crystal  symmetry  system  theory  volume [Å³ per atom]
TaNb$_4$Mo  #65  +1% uniaxial strain along [100]  DFT (PBEsol)  17.2